With r2SCAN+U, at 300 K with vibrations, we obtain for CdNiF6 (R-3) a volume at 300 K with vibrations by r2SCAN+U of 12.50 Å³ per atom.